Simulation summary

compound & space group & system & method & remark & energy of formation [eV] \\
\hline
Sc$_4$PdZnAl$_2$ & R$\bar{3}$m, No. 166 & neutral scandium antisite on the zinc site, pure-element reservoirs, 32-atom supercell & r2SCAN & - & 1.17 \\
Pb$_3$Zn$_2$S$_5$ & C2/m, No. 12 & neutral lead antisite on the zinc site, pure-element reservoirs, 30-atom supercell & PBEsol & - & 0.02 \\
InGa$_4$AlN$_6$ & R3, No. 146 & neutral aluminum antisite on the gallium site (site 2 of 2), pure-element reservoirs, 24-atom supercell & SCAN & doubtful: it includes the strain energy of another functional's geometry & -2.15 \\
Sr$_2$NiCuP$_2$ & P$\bar{6}$m2, No. 187 & neutral interstitial phosphorus, pure-element reservoirs, 24-atom supercell & PBEsol & - & 0.78 \\
Ti6MoCu & I4/mmm & neutral Mo vacancy, 32-atom cell, from the pure elements & optPBE-vdW & doubtful: it includes the strain energy of another functional's geometry & 1.13 \\
Ta3WRu2 & P4/mmm & neutral Ru vacancy, 24-atom cell, from the pure elements & r2SCAN & - & 2.21 \\
La$_4$MnOS$_6$ & P6$_3$mc, No. 186 & neutral vacant sulfur site (3-fold site), pure-element reservoirs, 24-atom supercell & optPBE-vdW & not the ground state & 4.23 \\
Ti$_2$RhCo$_5$ & I4/mmm, No. 139 & neutral vacant rhodium site, pure-element reservoirs, 32-atom supercell & MACE-MPA-0 (machine-learned potential) & - & 2.27 \\
SrPtCuAs$_2$ & P4/nmm, No. 129 & neutral interstitial arsenic, pure-element reservoirs, 30-atom supercell & r2SCAN & - & 1.92 \\
IrCu2Al9 & P4/mmm & neutral Cu vacancy, 48-atom cell, from the pure elements & PBEsol & - & 0.77 \\
In$_2$Ga$_3$Sb$_5$ & I$\bar{4}$m2, No. 119 & neutral vacant gallium site (site 2 of 2), pure-element reservoirs, 30-atom supercell & SG4 & doubtful: it includes the strain energy of another functional's geometry & 2.29 \\
Cd$_3$Zn$_3$S$_2$Se$_4$ & Pm, No. 6 & neutral interstitial hydrogen atom, pure-element reservoirs, 24-atom supercell & r2SCAN+D3(BJ) & - & 2.35 \\
Cs$_2$CuAuI$_6$ & I4/mmm, No. 139 & neutral vacant iodine site (6-fold site), pure-element reservoirs, 30-atom supercell & MACE-MPA-0+D3(BJ) (machine-learned potential) & - & 0.92 \\
Sc$_6$SnSe$_5$ & C2/m, No. 12 & neutral vacant selenium site (site 1 of 3), pure-element reservoirs, 36-atom supercell & r2SCAN+D3(BJ) & doubtful: it includes the strain energy of another functional's geometry & 4.38 \\
LaRhSi2 & P21/m & neutral Si vacancy (6-fold site), 32-atom cell, from the pure elements & r2SCAN & - & 1.33 \\
PbCdS2 & P1 & neutral Pb vacancy (site 3 of 3), 24-atom cell, from the pure elements & r2SCAN & - & 2.49 \\
Cd$_5$Hg$_3$Se$_6$Te$_2$ & P1, No. 1 & neutral vacant selenium site (site 1 of 6), pure-element reservoirs, 32-atom supercell & MACE-MPA-0 (machine-learned potential) & - & 1.53 \\
FeAsO4 & C2 & neutral As-on-Fe antisite, 24-atom cell, from the pure elements & PBEsol & - & 0.86 \\
SrCa$_2$Ir & Cmcm, No. 63 & neutral vacant iridium site, pure-element reservoirs, 24-atom supercell & r2SCAN & - & 1.26 \\
CsScS$_2$ & R$\bar{3}$m, No. 166 & neutral vacant sulfur site, pure-element reservoirs, 28-atom supercell & PBEsol & - & 4.09 \\
WSTe & P$\bar{6}$m2, No. 187 & neutral sulfur antisite on the tungsten site (next to 6 S), pure-element reservoirs, 24-atom supercell & LDA & doubtful: it includes the strain energy of another functional's geometry & 4.25 \\
AgAu$_3$Cu$_2$Sn$_2$ & Pm, No. 6 & neutral vacant silver site, pure-element reservoirs, 32-atom supercell & AM05 & doubtful: it includes the strain energy of another functional's geometry & 0.80 \\
NbFeIr$_2$ & P4/mmm, No. 123 & neutral iron antisite on the niobium site, pure-element reservoirs, 32-atom supercell & r2SCAN & - & 1.61 \\
Na$_3$NbS$_2$Se$_2$ & Fmm2, No. 42 & neutral niobium antisite on the sodium site (14-fold site), pure-element reservoirs, 32-atom supercell & PBEsol & - & 2.61 \\